DFT results

ωB97M-V/SMD//B3LYP-D4 gives hydrated F⁻ cleaving the Si-Si bond of SiH3-SiH3, a cluster model of silicon (extra explicit waters: 6, etchant: 1 M, mechanism: associative) (remark: this method missed its lab check; rough, as its top isn't a saddle) a contribution of the gas-phase electronic energy to Δ‡G at T = 25 °C of 34.4 kJ mol⁻¹, a ΔΔG‡_solv (continuum model, 25 °C) of 9.7 kJ mol⁻¹, a zero-point vibrational energy (ZPVE) contribution to the Gibbs energy of activation at 25 °C of -3.2 kJ mol⁻¹, a finite-temperature enthalpy correction to the Gibbs free energy barrier (without ZPVE) at 25 °C of 5.7 kJ mol⁻¹ and an entropic contribution (−TΔS‡) to the Gibbs free energy of activation at 25 °C of 33.8 kJ mol⁻¹.

r2SCAN+rVV10 gives a surface Hf atom (bonded to 6 O, and to O of the adsorbate; 1.1 Å below the adsorbate-free surface's top heavy atom) beside intact adsorbed MoO2Cl2 on hydroxylated monoclinic HfO2(001) surface (7.6 bridging OH/nm²) (adsorption density 0.95 nm⁻²) a shortest Hf-O bond distance of 2.02 Å, a d_max(Hf–O) of 2.23 Å and a length of the Hf-O bond to the adsorbed species of 2.29 Å.

r²SCAN predicts that vacancy-mediated Mg diffusion in dimolybdenum carbide in Pbcn (Mo-site substitution plus Mo vacancy, a < c < b cell convention) has a Bader charge on Mg in the most stable configuration of 1.64 e, a m_Mg, lowest-energy state of 0 μ_B, a defect-induced volume change upon relaxation, lowest-energy state of -3.4 Å3 and a closest Mg-C contact in the lowest-energy structure of 2.16 Å.

TASK on r2SCAN+rVV10 geometries gives the Pt(001)/P4mm-BaTiO3(001)/Pt(001) junction in short circuit (17 cation planes thick, ending in TiO2, fcc Pt strained to fit the film, abrupt single-domain model, with Al in place of all the outermost cations at its top interface, polarized toward the top interface, reached by spontaneous reversal from the opposite polarity) (remark: the same calculation in HSE06 missed its lab check; carriers spilled into the film in r2SCAN+rVV10, so barriers and fields reflect a pinned band edge, not the interface) an n-type Schottky barrier with polarisation pointing away from the interface of 0.46 eV, an EC − EF at the interface that the polarisation points towards of -0.15 eV, a hole SBH at the interface on the tail side of the polarization vector of 2.15 eV and a φBp at the interface where P points from the film into the electrode of 2.76 eV.

DD-r2SCAN predicts that a H–Zn defect pair (H_i–Zn_Al) in corundum (aluminium oxide) (lowest-energy configuration for each charge state) (remark: not checked against measurements) has an E(+/0) - E_VBM of 1.53 eV, a pressure coefficient of ε(+1/0) − EV of -10 meV/GPa and a pressure derivative of the (+1/0) level depth below the conduction-band minimum of 60 meV/GPa.

r2SCAN+rVV10 gives 5-layer MoSe2 with AbA BcB AbA BcB CaC stacking (stacking written from the bottom layer up, anion sites capitalized) a vertical distance between the adjacent surface atomic planes of layers 1 and 2, counted from the bottom of 3.251 Å, a vertical distance between the adjacent surface atomic planes of layers 2 and 3, counted from the bottom of 3.245 Å, a vertical distance between the adjacent surface atomic planes of layers 3 and 4, counted from the bottom of 3.245 Å and a vertical distance between the adjacent surface atomic planes of layers 4 and 5, counted from the bottom of 3.250 Å.

HSE06//r2SCAN+rVV10 gives Si(100)-(2×1), with one H on each dimer atom, after adsorbing 5.1 HF per nm² (1.18 nm² cell) (remark: a rebuilt layer, which a real surface needn't reach; r2SCAN+rVV10 missed its lab check on level shifts) a valence band maximum of the slab's upper half relative to vacuum of -6.30 eV and an E_LUMO − E_vac for the upper half of the slab of -4.20 eV.

LC-ωPBE-D3(BJ)/SMD//B3LYP-D4 predicts that the conversion of CH3C(O)OOH and SiF(OH)2(GeH3) to CH3COOH and SiF(OH)2(OGeH3) in an aqueous medium (in pure water, 1 M undissociated molecules, continuum solvation only) (remark: checked against only a few measurements) has a Gibbs free energy of reaction at 25 °C of -469.0 kJ mol⁻¹.

rev-vdW-DF2 gives NH2 adlayer on the Al-terminated NiAl (100) facet (periodic surface cell of 1.0 square nanometres) (remark: not checked against measurements; at best metastable in rev-vdW-DF2; a forced packing, past saturation) a ΔEf per adsorbate at 14.1 nm^-2 vs. NH3(g) and H2(g), mean of -0.66 eV.

transition-state theory on r2SCAN+rVV10 predicts that a lone Cr ad-atom on Re(0001) (remark: this method missed its lab check on barriers; functionals disagree on its spin) has an adatom hop rate per path along the easy diffusion direction at 25 °C of 4.7e+10 s⁻¹.

PBEsol on r2SCAN geometries predicts that the model's only O atom bonded to five Al in the amorphous Al2O3 in a stack of amorphous Al2O3 between Pt(111) electrodes (remark: atoms' shifts narrowly missed their lab check; one small model of the interface; the shift's zero is unsure by a few tenths of an eV) has an initial-state O 1s binding-energy shift (relative to the mean line 3 to 5.5 Å from the metal in the amorphous Al2O3) of 0.65 eV.

r²SCAN predicts that an In atom (bonded to 6 O; 3.76 Å from the defect) at an O vacancy holding one H (charge -1; as H on metal; the missing O was bonded to 4 In; nearest metals In at 2.0 Å, In at 2.2 Å, In at 2.3 Å, In at 2.4 Å and Zn at 3.3 Å) in indium zinc oxide (amorphous, 5 In per 1 Zn) (remark: not checked against measurements; a learned potential made the glass; it may ionize in a larger cell; metals trap two of the electrons, and in HSE06 such forms are almost never as stable as charge +1; without the cell's charged background, about 0.2 eV higher per unit of positive charge; with the core hole its sign may differ) has an initial-state chemical shift of the In 1s binding energy from its mean in the defect-free film of -0.22 eV and a ΔEB(In 1s, initial state) with respect to the same site in the defect-free cell of -0.09 eV.